DFT results

| Crystal | Space group | Functional | Result |
|---|---|---|---|
| Cs2Sc2Te6Zr | C2/m | r²SCAN+rVV10 | formation energy -1.38 eV/atom |
| CuMgSi | C2/m | r2SCAN | computed band gap 0.00 eV |